Task: estimate the HSE06 result for YRh2NiB (space group P4/mmm) (-2% uniaxial strain along [100]).
Answer: mean atomic volume 13.6 Å³ per atom

Q: What does PET-OMAD-S (machine-learned potential) give for Ba6Se3TeS2 (space group C2/m)?
A: The mean atomic volume is 35.2 Å³ per atom.

Task: estimate the SevenNet-0 (machine-learned potential) result for NiRhCo8 (space group P4/m, tetragonal).
Answer: mean atomic volume 11.2 Å³ per atom

Task: estimate the mBEEF result for Mg3Y4Al (space group P4/mmm, tetragonal).
Answer: mean atomic volume 26.4 Å³ per atom

Task: estimate the r2SCAN result for SrTlGaP2 (space group C2/m, monoclinic).
Answer: mean atomic volume 25.0 Å³ per atom

Task: estimate the rVV10 result for Zr3SSe5 (space group P3m1) (at 2 GPa).
Answer: mean atomic volume 24.3 Å³ per atom

Task: estimate the PBEsol result for LiZrNO (space group P-6m2, hexagonal).
Answer: mean atomic volume 12.0 Å³ per atom

Q: What does vdW-DF3-opt2 give for MgCd2Zn2Se5 (space group I-4m2, tetragonal)?
A: The mean atomic volume is 25.9 Å³ per atom.